* monoclinic Ga6SnO10F2(001) slab (C2/m): HSE06, as a correction to r2SCAN+rVV10 ionisation energy by HSE06 11.23 eV, electron affinity by HSE06 7.29 eV